First-principles data

FePd₃Pt₄ intermetallic (C2/m, no. 12)
functional: r2SCAN
η_Q(Fe): 0.15

WCo₅Pt₆ intermetallic (Cmmm, no. 65)
functional: r2SCAN
η_Q(W): 0.01

LaAu₁₀Zn₂ intermetallic (Fmmm, no. 69)
functional: r2SCAN
η_Q(La): 0.14

MnIr₄CuGa₂ intermetallic (P4/mmm, no. 123)
functional: r2SCAN
η_Q(Mn): 0.38
Ir-site V_zz: 3.39 ×10²¹ V/m²
η_Q(Ir): 0.79

TaNiPt₆ intermetallic (Fmmm, no. 69)
functional: r2SCAN
η_Q(Ta): 0.24
η_Q(Ni): 0.07

La₂RuAu intermetallic (P2/m, no. 10)
functional: r2SCAN
η_Q(La): 0.15

PbOsF₆ (lead osmium fluoride) (P1̄, no. 2)
functional: r2SCAN
η_Q(Pb): 0.22
Os-site V_zz: 34.9 ×10²¹ V/m²
η_Q(Os): 0.36
magnitude of C_Q(Os): 725 MHz
Os NQR frequency ν_NQR (highest line): 370 MHz

Hf3IrPd2Al3 (P-62m)
functional: r2SCAN
η_Q(Hf): 0.39
Ir-site V_zz: 12.3 ×10²¹ V/m²
η_Q(Ir): 0.00

Ca₂FeIr₃Ge₄ (calcium iron iridium germanide) (P4̄m2, no. 115)
functional: r2SCAN
η_Q(Fe): 0.53

La₃Mg₃Ir₂Pt intermetallic (P6̄2m, no. 189)
functional: r2SCAN
η_Q(La): 0.01

Ag₂NiGeS₄ (P1, no. 1)
functional: r2SCAN
η_Q(Ni): 0.63
η_Q(Ge): 0.65

Sr6RhN (C2/m)
functional: r²SCAN+rVV10
η_Q(Rh): 0.30
N-site V_zz: 0.42 ×10²¹ V/m²
η_Q(N): 0.23
magnitude of C_Q(N): 0.205 MHz
N NQR frequency ν_NQR (highest line): 0.166 MHz

Cr₂NiPt₅ intermetallic (Pbam, no. 55)
functional: r2SCAN
η_Q(Ni): 0.05

Ba2YMoO6 (P21/c)
functional: r²SCAN+U
η_Q(Y): 0.44

WRh2Pt2 (C2/m)
functional: r2SCAN
η_Q(W): 0.06
Pt-site V_zz: -3.95 ×10²¹ V/m²
η_Q(Pt): 0.10

Ti₂MnIr₂AuGa₂ (Pmm2, no. 25)
functional: r2SCAN
η_Q(Mn): 0.05
Au-site V_zz: 14.6 ×10²¹ V/m²
η_Q(Au): 0.22

Ta2Pd3Pt2 (C2/m)
functional: r2SCAN
η_Q(Ta): 0.27
Pt-site V_zz: 9.29 ×10²¹ V/m²
η_Q(Pt): 0.79

VCu₃Au₄ intermetallic (Pmma, no. 51)
functional: r2SCAN
η_Q(V): 0.35

La4PN2 (Cmcm)
functional: r2SCAN
η_Q(P): 0.29
η_Q(N): 0.07

NiIr₂O₆ (nickel iridium oxide) (P4₂/mnm, no. 136), 193Ir nuclear gamma resonance (NGR) spectrum
functional: r2SCAN
η_Q(Ir): 0.06

NaAg₂IrCl₈ (sodium silver iridium chloride) (P2/m, no. 10)
functional: r²SCAN+rVV10
η_Q(Ag): 0.34

MgTi₂CoIr₂Ga₂ (P4̄m2, no. 115)
functional: r2SCAN
η_Q(Ga): 0.64

Pd₂Pt₆Ga intermetallic (P4₂/mnm, no. 136)
functional: r2SCAN
η_Q(Pd): 0.55

CaLaP (calcium lanthanum phosphide) (I4/mmm, no. 139)
functional: r²SCAN+rVV10
η_Q(La): 0.00
η_Q(P): 0.00

Sr₃CaAu₄ intermetallic (Im3̄m, no. 229)
functional: r2SCAN
η_Q(Au): 0.00
magnitude of C_Q(Au): 90.8 MHz
Au NQR frequency ν_NQR (highest line): 45.4 MHz

W2PdPt8 (C2/m)
functional: r2SCAN
η_Q(W): 0.35

La₂CoPtGe₄ (lanthanum cobalt platinum germanide) (Amm2, no. 38)
functional: r2SCAN
η_Q(Co): 0.15
Pt-site V_zz: -7.01 ×10²¹ V/m²
η_Q(Pt): 0.75

ScZrPtGa intermetallic (Amm2, no. 38)
functional: r2SCAN
η_Q(Zr): 0.09

Y₃RhIr₂ZnSn₂ (Amm2, no. 38)
functional: r2SCAN
η_Q(Sn): 0.15

WNi₅Pt₆ intermetallic (Immm, no. 71)
functional: r2SCAN
η_Q(W): 0.36

Ag2HgSnTe2S2 (Fmm2)
functional: r²SCAN+rVV10
η_Q(Sn): 0.34

Ba₄CuZn intermetallic (P4/mmm, no. 123)
functional: r²SCAN+rVV10
η_Q(Cu): 0.00
η_Q(Zn): 0.00